We ran HSE06 ΔSCF on r²SCAN+rVV10 geometries on a surface In atom (bonded to 3 O; 0.9 Å below the adsorbate-free surface's top heavy atom) beside reacted AlMe2Cl (split into CH3AlCl (on O) and CH3 (on O)) on bare amorphous InGaZnO4 (coverage 0.86 per nm²) (remark: its lab check passed, but had no case like this; one small patch, and a learned potential made the glass; other products may be lower) and found that its XPS chemical shift of In 3d5/2 from the substrate component is 0.55 eV.
When the reaction OH* + aniline → NHPh* + H2O on amorphous Al2O3 surface bearing 7.2 OH groups per nm² (1.11 nm² cell, gas at 10 Pa) is calculated with transition-state theory on rev-vdW-DF2//r²SCAN+rVV10 (remark: not checked against measurements; one patch of a glass that a learned potential made; the slab has a lower form), the Arrhenius activation energy for desorption of the gaseous product at 250 °C is 0.47 eV and the log10(k_des/s⁻¹) of the gaseous product at 250 °C is 11.2.
When the reaction [C4H10O3P]* + Ru(dmbd)(CO)3 → [C4H10O3P]Ru(dmbd)(CO)2* + CO (Ru(dmbd)(CO)3 = tricarbonyl(2,3-dimethylbutadiene)ruthenium) at a full inhibitor layer of butylphosphonic acid (bound by BuPO3H2 + OH* → PC4H10O3* + H2O; 3.4 per nm²) on amorphous SiO2 surface bearing 4.1 OH groups per nm² (1.45 nm² cell, gas at 10 Pa) is calculated with transition-state theory on HSE06-D3(BJ)//r²SCAN+rVV10 (remark: not checked against measurements; an unconfirmed saddle; one patch of a glass that a learned potential made; the slab has a lower form; with estimated vibrations), the lg(r_net / s⁻¹) per site, competing pathways excluded, T = 150 °C is -12.7, the lg(r_net / s⁻¹) per site, competing pathways excluded, T = 250 °C is -10.5 and the lg(r_net / s⁻¹) per site, competing pathways excluded, T = 350 °C is -8.9.
We ran r²SCAN+rVV10 on an unsupported 4-cation-layer (011) slab cleaved from ferroelectric o-Hf0.5Zr0.5O2 (Pca21) (polar axis c, Hf and Zr in alternate planes, with 1 × (OH⁻ added on the positive face and H⁺ added on the negative face) per 37 Å² cell) (remark: not checked against measurements) and found that its specific surface energy (mean of both faces, relative to the crystal and free H2O at 0 K) is 1.29 J/m2, its energy with respect to the bulk monoclinic (P21/c) phase and isolated H2O at 0 K is 794.6 meV per cation, its parent bulk phase energy with the monoclinic (P21/c) bulk set to zero is 38.7 meV per cation and its H2O adsorption energy per pair of charges placed on the faces, relative to the clean slab (negative if exothermic) is -3.421 eV.
We ran a mean-field microkinetic model on rev-vdW-DF2 (worse than guessing on published processes) on thermal atomic layer deposition of ruthenium on Ru(0001) from Ru(C6H6)(1,3-cyclohexadiene) followed by O3 and then H2 (doses: 10 Pa for 2 s then 100 Pa for 10 s then 100 Pa for 10 s, with 5 s purges, chd: 1,3-cyclohexadiene) (remark: this model missed its lab check; depends on steps whose barriers are unknown; the model has no sink for the precursor's carbon, so any that stays limits growth; self-limited growth) and found that its net Ru loading per cycle at T = 200 °C is 14 atoms/nm², its net Ru loading per cycle at T = 300 °C is 2.1 atoms/nm² and its net Ru loading per cycle at T = 400 °C is 1.5 atoms/nm².
We ran r²SCAN on an In atom (bonded to 6 O; 2.64 Å from the defect) at interstitial H (charge -1; as H on metal; nearest metals In at 1.9 Å, In at 1.9 Å, In at 2.6 Å, In at 2.6 Å and In at 3.8 Å) in glassy In2O3 (remark: such values missed their lab check, which had only other elements; a learned potential made the glass; usually not the lowest form at this charge) and found that its ¹¹⁵In quadrupolar coupling constant C_Q is 225 MHz and its asymmetry ηQ of the quadrupole coupling tensor is 0.42.
We ran HISS + transition-state theory with a kT/h prefactor on the •Ge≡Ge3 defect near the GeO2/Ge(001) interface (0.9 Å into the Ge from interface 1, total charge 0, reaction: Ge-H + HF → Ge-F + H2) (remark: one path at one site in one model; may include a change elsewhere in the stack; not checked against measurements) and found that its decadic logarithm of the forward rate constant in 1/s, corrected for zero-point energy, at 125 °C is -9.2, its decadic logarithm of the forward rate constant in 1/s, corrected for zero-point energy, at 400 °C is 0.0, its zero-point-corrected log10 of the reverse reaction rate in s⁻¹ at 125 °C is -7.3 and its zero-point-corrected log10 of the reverse reaction rate in s⁻¹ at 400 °C is 1.2.
We ran LDA on polar o-HfO2 with 3.12% of the cations replaced by Ca and 1.56% of the O sites left vacant as compensation ((111) film at +1% biaxial strain, one quasi-random Hf31CaO63 cell, lowest unconstrained path found for polarization reversal in 32 formula units) (remark: not checked against measurements) and found that its ferroelectric switching energy barrier is 45.4 meV per formula unit.
We ran rev-vdW-DF2 on trigonal O1 Ti6 [#163] and found that its energy difference E(P-31m) − E(this phase) is 0.013 eV atom⁻¹.
When the intermediate in the aqueous cleavage of the Ge-Si bond of GeH-Si at a corner of a ten-atom cage cut from silicon and capped with H, as on a (111) face, with Si elsewhere (a cluster model of SiGe) by OH⁻ (3 further explicit waters, etchant at 1 mol/L, direct path with no adduct; at this point: with the bond broken and a new group on the center) is calculated with B3LYP-D4/C-PCM, the Ge(central)–Si(leaving) bond length is 3.963 angstrom, the new Ge–O bond length is 1.853 angstrom and the angle between the newly bound group and the leaving group at the reaction center is 56 °.
When a full inhibitor layer of acetylacetone (enol) (bound by Hacac + OH* → C5H7O2* + H2O) on amorphous Ta2O5 surface bearing 4.7 OH groups per nm² (1.27 nm² cell, 3.1 molecules per nm²) is calculated with optB88-vdW//r²SCAN+rVV10 (remark: r2SCAN+rVV10 missed its lab check on layers' densities and losses; one patch of a glass that a learned potential made; the slab has a lower form), the mean ΔEr per molecule is -0.53 eV and the re-adsorption reaction energy of the least strongly bound molecule is -0.18 eV.
When perovskite BaTiO3 with 1 Sn for Ti in 8 formula units (stress-free, space group R3m, pseudocubic axes a ≤ b ≤ c) is calculated with PBEsol (remark: not checked against measurements; includes local shifts around the defects), the average Ti polar off-centering along a is 0.097 angstrom, the average polar displacement of Ti along b is 0.097 angstrom and the mean polar displacement Δ_Ti along c is 0.097 angstrom.
When an O atom (neighbours In at 2.08 Å (which has 5 O), In at 2.12 Å (5 O), In at 2.24 Å (6 O), In at 2.27 Å (6 O); 3.43 Å from the defect) at an O vacancy (charge +2; the missing O was bonded to 4 In; nearest metals In at 2.3 Å, In at 2.5 Å, In at 2.6 Å, In at 2.7 Å and Zn at 3.2 Å) in a-InZnO (In:Zn = 5:1) is calculated with LAK ΔSCF on r²SCAN geometries (remark: not checked against measurements; a learned potential made the glass; without the cell's charged background, about 0.2 eV higher per unit of positive charge), the O 1s core-level binding energy shift relative to the O average in the defect-free film is 0.12 eV.
We ran PBEsol (partly with r²SCAN force constants) + T-matrix and Boltzmann transport on interstitial Cu in As1 In1 (charge +1, no free-carrier scattering) (remark: the same calculation in r2SCAN missed its lab check on dopants that give free carriers; the defect's scattering is probably a little low; the host's gap nearly or wholly closes in this functional) and found that its defect concentration for a 10% reduction in lattice thermal conductivity at 300 K is 1.2e+19 per cm³ and its defect concentration for a 50% reduction in lattice thermal conductivity at 300 K is 2.5e+20 per cm³.
When one H2 molecule in Nb2O5 with an amorphous structure (at one cell's lowest site, centred 2.43 Å from the nearest atom of the undisturbed glass, closest contact H to O 2.16 Å) is calculated with PBE0-D3(BJ) on r²SCAN+rVV10 geometries (remark: not checked against measurements; a learned potential made the glass), the dissolution energy (referenced to the free gas, negative if favorable) is -0.21 eV.
We ran r²SCAN+rVV10 on an unsupported 5-cation-layer (111) slab cleaved from ferroelectric o-ZrO2 (Pca21) (polar axis c, with 1 × (O replaced by N on the positive face and H⁺ added on the negative face) per 46 Å² cell) (remark: not checked against measurements) and found that its projection of the mid-slab polar displacement onto its bulk direction, normalized by the bulk magnitude is 101 %, its modulus of the in-plane polar displacement uIP (cations relative to anions, slab centre) is 0.229 angstrom and its cation off-centering with respect to the anion sublattice in the middle of the film, toward the positive face is 0.181 angstrom.
We ran B2GP-PLYP-D3(BJ)//ωB97X-D3(BJ) on the gas-phase dissociative ionization e⁻ + W(CO)5(PH3) → W(CO)4(PH3) + CO⁺ + 2 e⁻ (remark: not checked against measurements) and found that its Eth (thermochemical, 0 K) is 16.10 eV.
We ran detailed balance with unit sticking on rev-vdW-DF2 on (CH3)3CNH2(ads) on Si-terminated MoSi2(112), tetragonal phase (remark: this method missed its lab check on binding energies) and found that its log10 of the rate constant for desorption in s⁻¹ at 200 °C is 3.7, its log10 of the rate constant for desorption in s⁻¹ at 300 °C is 6.0 and its log10 of the rate constant for desorption in s⁻¹ at 400 °C is 7.6.
When the gas-phase reaction Mn(MeCp)(CO)3 → Mn(MeCp)(CO)2 + CO is calculated with a collision-limit estimate on ωB97M(2)//PBE0-D3(BJ) (remark: not checked against measurements; far from the other functionals; a ground state's spin is unsure), the upper-limit estimate of log10(k∞ / s⁻¹) at T = 200 °C is -15.4, the upper-limit estimate of log10(k∞ / s⁻¹) at T = 300 °C is -9.4 and the upper-limit estimate of log10(k∞ / s⁻¹) at T = 400 °C is -5.2.
When the 180° domain wall on (21-30) in wurtzite CdS (an IDB* with a kink every 2½ cells, whose step moves those kinks, at +3% biaxial strain across the polar axis) is calculated with r²SCAN (remark: not checked against measurements), the domain wall formation energy (DWE) is 90 mJ/m², the Ea for one-step motion of the whole domain wall, per unit area is 44.3 mJ/m² and the ΔP across the domain wall is 93.6 μC/cm².
When interstitial As in In1 P1 is calculated with HSE06 (remark: a lower state may be missing; a charge may not be stable; a further charge may be stable; this method missed its lab check), the highest stable charge state is 3 e.
We ran r²SCAN+rVV10 on tetragonal ZrO2 (P42/nmc) doped with nitrogen on 3.12% of the anion sites, charge-balanced by oxygen vacancies on 1.56% of the O sites (clamped to the polar phase's (001) plane at -2% biaxial strain, in its own lowest orientation, Zr32O61N2 cell) (remark: this method missed its lab check) and found that its average low-frequency dielectric constant at constant strain is 42.0, its static εr normal to the film (constant strain, C4 axis along the film normal) is 19.4, its lowest principal low-frequency permittivity at constant strain, electronic plus ionic is 19.4, its intermediate principal static dielectric constant at constant strain is 47.2 and its largest principal static dielectric constant at fixed strain is 59.3.
We ran transition-state theory on rev-vdW-DF2//r²SCAN+rVV10 on the reaction C2H3O2* → C2H3O* + O* at a full inhibitor layer of acetic acid (bound by AcOH → C2H3O2* + ½ H2; 6.7 per nm²) on pristine Cu(111) (1.48 nm² cell) (remark: r2SCAN+rVV10 missed its lab check on layers' densities and losses) and found that its log10(kf/s⁻¹) at 250 °C is -8.8.
When a Ga atom (bonded to 4 O at 1.80 to 1.86 Å) in glassy Ga2O3 (defect-free, quenched sample 3) is calculated with LAK on r²SCAN geometries (remark: such values missed their lab check; a learned potential made the glass), the ⁷¹Ga C_Q is -18.4 MHz.
We ran HSE06 on r²SCAN+rVV10 geometries on layered hexagonal (held flat) Al0.75Sc0.25N with Ga on 16.7% of the cation sites (clamped to the wurtzite phase's (0001) plane at -3% biaxial strain, one quasi-random Al28Sc12Ga8N48 cell) (remark: this method missed its lab check) and found that its calculated electronic band gap (counting any defect levels) is 3.50 eV.
We ran transition-state theory on r²SCAN+rVV10 on the reaction GeH2(g) → GeH2* (addition to dangling bonds; the Ge atom bridges the two sites) at neighbouring atoms of two dimers in one row (bare Si and bare Si) on clean Si(001)-2×1 (2.36 nm² cell) (remark: this method missed its lab check on barriers; a barrierless path may exist; a lower path may exist; a state with two lone dangling bonds may have a lower, spin-polarized form) and found that its common logarithm of the rate constant in s⁻¹ for the adsorbed reactant to cross the barrier at 400 °C is 5.4, its common logarithm of the rate constant in s⁻¹ for the adsorbed reactant to cross the barrier at 600 °C is 7.1, its common logarithm of the rate constant in s⁻¹ for the adsorbed reactant to cross the barrier at 800 °C is 8.2 and its common logarithm of the rate constant in s⁻¹ for the adsorbed reactant to cross the barrier at 1000 °C is 8.9.
When substitutional defect F_S in an unsupported 1T-HfS2 sheet one monolayer thick is calculated with r²SCAN+rVV10 (remark: depends on the cell's size; not checked against measurements), the E_f(q=0), references F2 gas and α-S is -2.00 eV.
We ran rev-vdW-DF2 on single Sb atom on unsupported 1H-phase TaS2 monolayer with one substitutional O at an upper-face S site (where it lands from above) and found that its Bader effective charge of Sb, positive for electron loss is 1.15 e, its Sb magnetic moment (Hirshfeld) is 0.00 μB, its total spin moment of the cell is 0 μB, its shortest Sb–O distance d_min is 2.12 angstrom, its shortest Sb–S distance d_min is 2.58 angstrom and its shortest Sb–Ta distance d_min is 2.91 angstrom.
When interstitial Ti in ScAl7N8 [Cm] (an ordered alloy) is calculated with DD-RSH-CAM (remark: a lower state may be missing; less sure for a partly filled d or f shell; this method missed its lab check), the (+4/+3) thermodynamic transition level above the valence band edge is 1.54 eV, the (+4/+3) thermodynamic transition level below the conduction band edge is 4.48 eV, the (+3/+2) thermodynamic transition level above the valence band edge is 2.82 eV, the (+3/+2) thermodynamic transition level below the conduction band edge is 3.20 eV, the (+2/+1) thermodynamic transition level above the valence band edge is 4.49 eV and the (+2/+1) thermodynamic transition level below the conduction band edge is 1.53 eV.
When the gas-phase dissociative ionization e⁻ + tBuF → tBu + F⁺ + 2 e⁻ (parent molecule: tert-butyl fluoride) is calculated with PBE0-D3(BJ)//ωB97X-D3(BJ), the Eth (thermochemical, 0 K) is 22.18 eV.
When HCl-exposed hydroxylated m-HfO2(001) (starting surface 7.6 bridging OH/nm², HCl uptake 1.9 per nm²) (1.05 nm² cell) is calculated with rev-vdW-DF2//r²SCAN+rVV10, the modification-induced vacuum level shift, measured against the potential deep inside the slab is 0.43 eV.
When tetragonal (P42/nmc) Hf0.5Zr0.5O2 co-doped with 3.12 at.% Gd and 3.12 at.% Ta (cation basis) (stress-free, one quasi-random Hf15Zr15GdTaO64 cell) is calculated with r²SCAN+rVV10, the effective CN of Gd is 7.7, the average bond distance of Gd to its bonded neighbors is 2.323 angstrom, the effective CN of Hf is 6.5, the average bond distance of Hf to its bonded neighbors is 2.138 angstrom, the effective CN of Zr is 6.6 and the average bond distance of Zr to its bonded neighbors is 2.152 angstrom.